DFT results

We ran PBEsol on rock-salt SnTe (Fm-3m) (-2% biaxial strain in the (110) plane) (remark: without LO-TO splitting) and found that its highest phonon wavenumber at q = 0 (without LO–TO splitting) is 59 cm-1. As measured, unstrained SnTe (rock salt, Fm-3m) has a zone-centre TO phonon of 3.2 meV, or 25.8 cm⁻¹ (4 K).